Simulation summary

Se1 Te1 Zr1 [C2] by rev-vdW-DF2 (remark: doubtful: it relaxed to a cell whose proportions differ from the given one's by over 8%) => average DOS within approximately ±0.4 eV of the Fermi level 0.244 states/eV per atom, energy relative to the C2/m ordering 5.486 meV per atom
Cs1 Eu1 Te2 [P63/mmc], under uniaxial strain of -1.2% in the [0001] direction by v2-sregTM => net spin moment 1.51 μB per atom